Simulation summary

## SrMgPd2In4 in Amm2
DFT (r2SCAN) results
EFG Vzz (Sr): 4.92 ×10²¹ V/m²
asymmetry parameter η of the Sr EFG tensor: 0.35
Sr quadrupolar coupling constant CQ (absolute value): 36.3 MHz
highest nuclear quadrupole resonance frequency of strontium: 5.99 MHz
EFG Vzz (Mg): -1.42 ×10²¹ V/m²
asymmetry parameter η of the Mg EFG tensor: 0.87

## Sc2GeO5 in C2/c, No. 15
GW (G₀W₀@r2SCAN) results
computed band gap: 7.12 eV

## NaSH·H2O in C2/m, No. 12
r2SCAN+rVV10 results
effective hole mass along a direction tilted 25° from the normal to the a–b plane: 3.0 m_0
effective mass of holes in a direction inclined at 4° to [10−1]: 7.2 m_0
hole effective mass along the b axis: 9.7 m_0

## Ba3RuN3 in P63/m
DFT (r2SCAN) results
volume per atom: 23.3 Å3/atom

## Pd2SrGe2 in P4/nmm, No. 129
DFT (r2SCAN) results
avg. Bader vol. (Sr): 18.1 Å³
avg. Bader vol. (Pd): 21.4 Å³
avg. Bader vol. (Ge): 19.0 Å³

## CrTaS4 in P2/m
r2SCAN+rVV10 results
density of states at the Fermi energy: 0.045 per eV per atom

## IrNiY2 in Fm-3m, No. 225
DFT (r2SCAN) results
Bader partial charge averaged over Y sites: 1.61 e
Bader partial charge averaged over Ni sites: -1.01 e
Bader partial charge averaged over Ir sites: -2.20 e

## Zn4PtPdLa2 in Amm2, No. 38
DFT (r2SCAN) results
plasma frequency ωp: 3.89 eV
rms band velocity at the Fermi level: 4.96 ×10⁵ m/s
ρ·λ: 17.0 ×10⁻¹⁶ Ω m²
minimum unscreened plasma frequency: 3.01 eV
largest principal value of ωp: 4.62 eV
ρ × λ (best axis): 12.6 ×10⁻¹⁶ Ω m²

## Zn2Lu in Imma, No. 74
DFT (r2SCAN) results
G-modulus: 53.4 GPa
Young's modulus (Y): 132 GPa
Poisson's ratio: 0.23
mass per unit volume: 9.15 g cm⁻³
inverse volume compressibility: 81.4 GPa
universal anisotropic index: 0.11

## Cd2GeSiP4 in I-4, No. 82
DFT (r2SCAN) results
G-modulus: 40.5 GPa
Young's modulus (Y): 104 GPa
Poisson's ratio: 0.28
mass per unit volume: 4.27 g cm⁻³
inverse volume compressibility: 78.2 GPa
universal anisotropic index: 0.69

## Ga2ZnCu4Sc in R-3m, No. 166
DFT (r2SCAN) results
interband imaginary permittivity ε″ at 0.5 eV: 68
interband imaginary permittivity ε″ at 0.75 eV: 28
interband imaginary permittivity ε″ at 1 eV: 20
interband imaginary permittivity ε″ at 1.25 eV: 17
interband imaginary permittivity ε″ at 1.5 eV: 20
interband imaginary permittivity ε″ at 2 eV: 11

## BiPd14Ca in P4/mmm, No. 123
DFT (r2SCAN) results
Pd 4d orbital occupancy per atom: 9.4
normalized first moment of the occupied Pd 4d projected density of states about EF: -2.41 eV
Bi 6s orbital occupancy per atom: 1.7
normalized first moment of the occupied Bi 6s projected density of states about EF: -11.57 eV
Bi 6p orbital occupancy per atom: 3.0
normalized first moment of the occupied Bi 6p projected density of states about EF: -4.53 eV

## C28H28Br2N2O12 in P-1, No. 2
r2SCAN+rVV10 results
Br quadrupolar coupling constant CQ (absolute value): 574 MHz
highest nuclear quadrupole resonance frequency of bromine: 288 MHz

## SnAu2As in R-3m, No. 166
DFT (r2SCAN) results
volume per atom: 21.2 Å3/atom

## Al6Pt5Ca3 in Pmmn, No. 59
DFT (r2SCAN) results
density of states at the Fermi energy: 0.43 per eV per atom

## C10H23NOZn in P-1
r2SCAN+rVV10 results
C 2p orbital occupancy per atom: 3.0
occupied C 2p band centre relative to the VBM: -5.08 eV
O 2p orbital occupancy per atom: 5.0
occupied O 2p band centre relative to the VBM: -3.13 eV

## Tl2SnGeBr6 in P21/c
r2SCAN+rVV10 results
EFG Vzz (Tl): -3.74 ×10²¹ V/m²
asymmetry parameter η of the Tl EFG tensor: 0.11
EFG Vzz (Sn): 1.01 ×10²¹ V/m²
asymmetry parameter η of the Sn EFG tensor: 0.30
EFG Vzz (Ge): 0.30 ×10²¹ V/m²
asymmetry parameter η of the Ge EFG tensor: 0.74

## CdSbO2I in P21/m
DFT (r2SCAN) results
electron effective mass me* at 19° to [101]: 0.29 m_0
electron effective mass me* at 13° to [10−1]: 0.78 m_0
me*[010]: 0.90 m_0

## Rh6HfSiP3 in P-6, No. 174
DFT (r2SCAN) results
mass per unit volume: 9.82 g cm⁻³

## HfCuTlTe2Se in Cmcm, No. 63
r2SCAN+rVV10 results
EFG Vzz (Se): 3.31 ×10²¹ V/m²
asymmetry parameter η of the Se EFG tensor: 0.07

## Rh6LaGeAs3 in P-6m2, No. 187
DFT (r2SCAN) results
plasma frequency ωp: 3.13 eV
rms band velocity at the Fermi level: 3.50 ×10⁵ m/s
ρ·λ: 18.5 ×10⁻¹⁶ Ω m²
minimum unscreened plasma frequency: 3.13 eV
largest principal value of ωp: 3.14 eV
ρ × λ (best axis): 18.4 ×10⁻¹⁶ Ω m²

## RuZnP in Pnma
DFT (r2SCAN) results
Zn quadrupolar coupling constant CQ (absolute value): 7.27 MHz
highest nuclear quadrupole resonance frequency of zinc: 2.12 MHz
EFG Vzz (P): 5.76 ×10²¹ V/m²
asymmetry parameter η of the P EFG tensor: 0.50

## ScEr2Li3Se6 in C2/m, No. 12
DFT (r2SCAN) results
me*[010]: 0.46 m_0
effective mass mn* for electrons 10° away from the a axis: 0.50 m_0
electron mass 10° off the ab-plane normal: 0.70 m_0

## Al5Si in Cmmm
DFT (r2SCAN) results
bare Drude plasma energy: 11.10 eV
lowest of the three principal unscreened plasma energies: 10.81 eV
−ε′/ε″ (633 nm): 1.2
solar absorptance αs (opaque): 10 %
T_lum (film thickness 10 nm): 6 %
hyperbolic bandwidth: 0.00 eV